Computed values

Within r²SCAN+rVV10, F<sub>4</sub>InO<sub>2</sub>V in P-1, triclinic is found to have a volume of 13 Å³ per atom.
Al<sub>39</sub>Ti<sub>19</sub>Zr<sub>2</sub> in Pmm2, orthorhombic was studied in r²SCAN, where its volume equals 16 Å³ per atom.
Within r²SCAN, AlAs<sub>2</sub>KS<sub>5</sub> in P1, triclinic is found to have a volume of 26 Å³ per atom.
Within r²SCAN+rVV10, ordered In<sub>0.5</sub>Ga<sub>0.5</sub>Te in R3m, rhombohedral is found to have a volume of 33 Å³ per atom.
Ba<sub>2</sub>CuInS<sub>4</sub> in I-4, tetragonal was studied in HSE, where its volume equals 26 Å³ per atom.
Lu<sub>2</sub>NNb<sub>3</sub> in P4/nmm, tetragonal was studied in r²SCAN, where its volume equals 18 Å³ per atom.
Within r²SCAN, B<sub>6</sub>Ba<sub>2</sub>BrCo<sub>6</sub>Gd<sub>2</sub> in P4/nmm, tetragonal is found to have a volume of 16 Å³ per atom.
Within r²SCANh, AuInGa14O24 in P1 is found to have a volume of 11 Å³ per atom.